cubic nickel(II) orthosilicate (Fd-3m, cubic); r²SCAN; G-modulus 107 GPa; Young's modulus E 277 GPa; vs expt.: shear modulus = 106 GPa (spinel, single crystal, 298 K)
hexagonal LiYSn (P6_3/mmc, hexagonal); r²SCAN; ΔE_f -0.8 eV per atom